DFT results

When Ca5Ag3 (P63/mcm) is calculated with r2SCAN, the 4d orbital population per Ag atom (occupied states) is 9.9 and the centre of gravity of the occupied Ag 4d states with respect to the Fermi energy is -5.09 eV.
When SrCu₂GaAl₂ (#63) is calculated with r2SCAN, the 3p orbital population per Al atom (occupied states) is 2.6 and the centre of gravity of the occupied Al 3p states with respect to the Fermi energy is -3.10 eV.
We ran r2SCAN+rVV10 on Ba4InP4 (P42/nmc) and found that its 5p orbital population per Ba atom (occupied states) is 6.0, its centre of gravity of the occupied Ba 5p states with respect to the Fermi energy is -12.73 eV, its 5s orbital population per In atom (occupied states) is 1.1, its centre of gravity of the occupied In 5s states with respect to the Fermi energy is -6.04 eV, its 5p orbital population per In atom (occupied states) is 2.0 and its 3p orbital population per P atom (occupied states) is 4.5.
When Ca₁₆Mg₁₂Zn (#8) is calculated with r2SCAN, the 3d orbital population per Zn atom (occupied states) is 10 and the centre of gravity of the occupied Zn 3d states with respect to the Fermi energy is -7.05 eV.
We ran r2SCAN+rVV10 on ThPuBr₅ (#11) and found that its 6d orbital population per Th atom (occupied states) is 2.1, its centre of gravity of the occupied Th 6d states with respect to the Fermi energy is -4.45 eV, its 5f orbital population per Th atom (occupied states) is 0.6, its centre of gravity of the occupied Th 5f states with respect to the Fermi energy is -2.89 eV, its 6d orbital population per Pu atom (occupied states) is 1.8 and its 5f orbital population per Pu atom (occupied states) is 5.6.
When CuMgScSe₃ (#63) is calculated with r2SCAN, the 3d orbital population per Cu atom (occupied states) is 9.7, the Cu 3d-band center vs. VBM (occupied states) is -2.50 eV, the 3d orbital population per Sc atom (occupied states) is 1.7, the 4p orbital population per Se atom (occupied states) is 5.0 and the Se 4p-band center vs. VBM (occupied states) is -3.40 eV.
When antiperovskite Mn4N (Pm-3m) is calculated with r2SCAN, the 3d orbital population per Mn atom (occupied states) is 5.6, the centre of gravity of the occupied Mn 3d states with respect to the Fermi energy is -3.50 eV, the 2p orbital population per N atom (occupied states) is 4.4 and the centre of gravity of the occupied N 2p states with respect to the Fermi energy is -6.46 eV.
We ran r2SCAN on NaAg₂InF₈ (#97) and found that its 2p orbital population per F atom (occupied states) is 5.6 and its F 2p-band center vs. VBM (occupied states) is -3.01 eV.
We ran r2SCAN on RaPa2N4 (Fd-3m) and found that its 6d orbital population per Pa atom (occupied states) is 2.0, its Pa 6d-band center vs. VBM (occupied states) is -2.22 eV, its 5f orbital population per Pa atom (occupied states) is 1.6, its Pa 5f-band center vs. VBM (occupied states) is -0.88 eV, its 2p orbital population per N atom (occupied states) is 3.9 and its N 2p-band center vs. VBM (occupied states) is -1.35 eV.
When LaCoB5O10 (P21/c) is calculated with r2SCAN+U, the 5d orbital population per La atom (occupied states) is 1.1, the La 5d-band center vs. VBM (occupied states) is -3.36 eV, the 4f orbital population per La atom (occupied states) is 0.2, the La 4f-band center vs. VBM (occupied states) is -2.39 eV, the 3d orbital population per Co atom (occupied states) is 7.2 and the Co 3d-band center vs. VBM (occupied states) is -2.38 eV.
When Sc₄BiAsSe₂ (#10) is calculated with r2SCAN, the 3d orbital population per Sc atom (occupied states) is 1.9, the centre of gravity of the occupied Sc 3d states with respect to the Fermi energy is -2.96 eV, the 6s orbital population per Bi atom (occupied states) is 1.6, the centre of gravity of the occupied Bi 6s states with respect to the Fermi energy is -11.56 eV, the 6p orbital population per Bi atom (occupied states) is 3.9 and the centre of gravity of the occupied Bi 6p states with respect to the Fermi energy is -2.90 eV.
We ran r2SCAN on BaPt2SnSb (P4/nmm) and found that its 5p orbital population per Sn atom (occupied states) is 2.9, its centre of gravity of the occupied Sn 5p states with respect to the Fermi energy is -3.12 eV, its 5s orbital population per Sb atom (occupied states) is 1.7, its centre of gravity of the occupied Sb 5s states with respect to the Fermi energy is -9.91 eV, its 5p orbital population per Sb atom (occupied states) is 3.6 and its centre of gravity of the occupied Sb 5p states with respect to the Fermi energy is -3.72 eV.
When La₂NiAs₂ (#194) is calculated with r2SCAN, the 5d orbital population per La atom (occupied states) is 2.0, the 4f orbital population per La atom (occupied states) is 0.2, the centre of gravity of the occupied La 4f states with respect to the Fermi energy is -1.64 eV, the 3d orbital population per Ni atom (occupied states) is 8.9, the centre of gravity of the occupied Ni 3d states with respect to the Fermi energy is -1.42 eV and the 4s orbital population per As atom (occupied states) is 1.5.
When ScTiTe₄ (#10) is calculated with r2SCAN+rVV10, the 3d orbital population per Sc atom (occupied states) is 1.8, the 3d orbital population per Ti atom (occupied states) is 2.8, the centre of gravity of the occupied Ti 3d states with respect to the Fermi energy is -1.97 eV, the 5s orbital population per Te atom (occupied states) is 1.8, the centre of gravity of the occupied Te 5s states with respect to the Fermi energy is -10.58 eV and the 5p orbital population per Te atom (occupied states) is 4.4.
When Pd₄Ag₂Au₃ (#12) is calculated with r2SCAN, the 4d orbital population per Pd atom (occupied states) is 9.4, the centre of gravity of the occupied Pd 4d states with respect to the Fermi energy is -2.03 eV, the 4d orbital population per Ag atom (occupied states) is 9.8, the centre of gravity of the occupied Ag 4d states with respect to the Fermi energy is -4.30 eV, the 5d orbital population per Au atom (occupied states) is 9.7 and the centre of gravity of the occupied Au 5d states with respect to the Fermi energy is -4.00 eV.
When Ba2NpHfO6 (C2/m) is calculated with r2SCAN+U, the 5d orbital population per Hf atom (occupied states) is 1.7, the Hf 5d-band center vs. VBM (occupied states) is -4.04 eV, the 2p orbital population per O atom (occupied states) is 5.0 and the O 2p-band center vs. VBM (occupied states) is -3.08 eV.
We ran r2SCAN on ScNbGe (I4/mmm) and found that its 4p orbital population per Ge atom (occupied states) is 3.2 and its centre of gravity of the occupied Ge 4p states with respect to the Fermi energy is -2.71 eV.
We ran r2SCAN+rVV10 on Ba₈Bi₄O₃ (#139) and found that its 5p orbital population per Ba atom (occupied states) is 5.9, its centre of gravity of the occupied Ba 5p states with respect to the Fermi energy is -12.66 eV, its 6s orbital population per Bi atom (occupied states) is 1.8, its centre of gravity of the occupied Bi 6s states with respect to the Fermi energy is -9.26 eV, its 6p orbital population per Bi atom (occupied states) is 4.6 and its centre of gravity of the occupied Bi 6p states with respect to the Fermi energy is -0.57 eV.
When CaLaZn2Ga2 (P-3m1) is calculated with r2SCAN, the 5d orbital population per La atom (occupied states) is 2.4, the centre of gravity of the occupied La 5d states with respect to the Fermi energy is -1.95 eV, the 4f orbital population per La atom (occupied states) is 0.1, the centre of gravity of the occupied La 4f states with respect to the Fermi energy is -1.24 eV, the 3d orbital population per Zn atom (occupied states) is 9.9 and the centre of gravity of the occupied Zn 3d states with respect to the Fermi energy is -7.23 eV.
When Sr₂SnO(PO₄)₂ (#15) is calculated with r2SCAN, the 5s orbital population per Sn atom (occupied states) is 0.7, the Sn 5s-band center vs. VBM (occupied states) is -7.19 eV, the 5p orbital population per Sn atom (occupied states) is 0.9, the Sn 5p-band center vs. VBM (occupied states) is -4.75 eV, the 3p orbital population per P atom (occupied states) is 1.1 and the P 3p-band center vs. VBM (occupied states) is -4.77 eV.
We ran r2SCAN on ZrAg3In (Cmcm) and found that its 5p orbital population per In atom (occupied states) is 2.7 and its centre of gravity of the occupied In 5p states with respect to the Fermi energy is -2.98 eV.
We ran r2SCAN+rVV10 on Ag₃RuI₂Cl₆ (#12) and found that its 3p orbital population per Cl atom (occupied states) is 5.4 and its centre of gravity of the occupied Cl 3p states with respect to the Fermi energy is -3.32 eV.
We ran r2SCAN+rVV10 on Cs2MnVSe4 (Fddd) and found that its 5p orbital population per Cs atom (occupied states) is 6.0, its Cs 5p-band center vs. VBM (occupied states) is -8.65 eV, its 3d orbital population per Mn atom (occupied states) is 5.4, its Mn 3d-band center vs. VBM (occupied states) is -2.92 eV, its 3d orbital population per V atom (occupied states) is 3.8 and its V 3d-band center vs. VBM (occupied states) is -2.38 eV.
When C₂₈H₂₂N₈O₆ (#2) is calculated with r2SCAN+rVV10, the 2p orbital population per N atom (occupied states) is 3.5 and the N 2p-band center vs. VBM (occupied states) is -3.48 eV.